First-principles data

HSE06 run on regular Si-Si bond near the interface of SiO2 on Si(001) under 1.5% biaxial compression, 1.5 Å into the Si from interface 1, at a site bonded to 1 O + 3 Si (remark: one site in one model; one charge is only metastable; a lower state of another sort isn't counted; this method missed its lab check) finished: energy of the +2/0 charge transition level above the valence-band maximum of silicon = -0.60 eV, CTL (+2/0) depth below the Si CBM = 1.55 eV, E_t − E_v (+2/0), a-SiO2 = 2.94 eV, conduction band minimum of amorphous SiO2 minus the (+2/0) charge transition level = 4.54 eV